DFT results

compound & space group & case & functional & computed bandgap [eV] & observed \\
\hline
AlF6Ga & R-3 & - & PBEsol & 6.12 & - \\
β-MgPd3 & - & - & PBEsol & 0.00 & - \\
rock-salt CaO & Fm-3m & +0.8% uniaxial strain along [111] & PBE0@PBE & 6.35 & unstrained CaO (Fm-3m): band gap 6.9 eV (direct, from optical data) \\
cubic barium chloride & - & at 2 GPa & HSE06 & 6.95 & - \\
In4Sb3P & P-43m & - & mBJ & 0.44 & - \\
NWZr & P4/nmm & - & PW91 & 0.00 & - \\
lithium fluoride & - & - & GW (G0W0@PBE) & 13.55 & band gap 13.7 eV (single crystal, direct) \\
calcium cyanamide & R-3m & - & HSE06@PBE & 4.81 & - \\
AlAs2Ga2Sb & I-4m2 & - & PBEsol & 0.26 & - \\
AlAs2B & P-4m2 & - & PBEsol & 0.57 & - \\
zinc-blende boron nitride & - & at 5 GPa & PW91 & 4.56 & BN (cubic, F-43m) at ambient pressure: band gap 6.1 eV (single crystal, indirect, absorption onset, reflectance and transmittance) \\
IK3O & Pm-3m & at 6 GPa & GW (G0W0@PBEsol) & 3.07 & - \\